First-principles data

Compound & Space group & System & Functional & Remark & Result \\
\hline
corundum-type V2O3 & R-3c & -1.5% uniaxial strain along [0001] & DFT-PBE & doubtful & density of states within about 0.2 eV of the Fermi level 0.355 states/eV per atom; spin polarisation near the Fermi level 49.40 % \\
tetragonal PbCdS$_{2}$ & P4/mmm & at the lattice parameters of SnCdS$_{2}$ & DFT (LDA) & - & density of states within about 0.2 eV of the Fermi level 0.156 states/eV per atom; mean Fermi velocity 7.073 10⁵ m/s \\
L21 LaAg$_{2}$In & - & -1.5% (110) biaxial strain & vdW-DF-C09 & - & density of states within about 0.2 eV of the Fermi level 0.393 states/eV per atom; mean Fermi velocity 5.955 10⁵ m/s; energy relative to the unstrained cell 4.345 meV/atom; mean in-plane stress, positive in tension -2.077 GPa \\
monoclinic LaTi$_{2}$SbO$_{6}$ & Cm & - & DFT-PBEsol & - & density of states within about 0.2 eV of the Fermi level 0.130 states/eV per atom \\